Calculations on the reaction Mo(N(CH3)2)4(NH)* + H* → Mo(N(CH3)2)3(NH)* + HN(CH3)2* on Mo/N-terminated β-Mo2N(001) with rev-vdW-DF2 yield a breaking Mo-N bond distance at the TS of 3.17 Å, a nitrogen-hydrogen distance in the activated complex (bond being formed) of 1.41 Å, a ν_imag of the transition state (magnitude, slab frozen) of 1122 cm^-1, a Q_ads^TS (Bader, net) of -1.19 e and a ΔE_ZPE‡ for the forward reaction of 0.00 eV.
With rev-vdW-DF2, we obtain for the reaction Mo((CH3)3CN)2(N(CH3)2)2* → Mo((CH3)3CN)2(N(CH3)2)* + N(CH3)2* on Mo(321) precovered with 16.2 B per nm² (1.67 nm² cell) a breaking Mo-N bond distance at the TS of 2.73 Å, a ν_imag of the transition state (magnitude, slab frozen) of 178 cm^-1, a Q_ads^TS (Bader, net) of -1.21 e and a ΔE_ZPE‡ for the forward reaction of -0.03 eV.